Crystal  System  Method  Remark  O 1s binding energy shift without final-state effects, relative to the O average in the defect-free film [eV]  Change in the atom's initial-state O 1s binding energy on introducing the defect [eV]
low-density a-InGaZnO4 (ρ = 4.75 g/cm³)  O atom (neighbours Zn at 1.89 Å (which has 3 O), Ga at 1.92 Å (4 O), Ga at 2.13 Å (5 O), In at 2.22 Å (5 O); 1.81 Å from the defect) at an O vacancy (charge +2; the missing O was bonded to 1 In, 1 Ga and 2 Zn; nearest metals Zn at 2.0 Å, Ga at 2.1 Å, Zn at 2.1 Å, In at 2.9 Å and Zn at 3.1 Å)  r2SCAN meta-GGA  not checked against measurements; a learned potential made the glass; without the cell's charged background, about 0.2 eV higher per unit of positive charge; with the core hole its sign may differ  0.80  0.94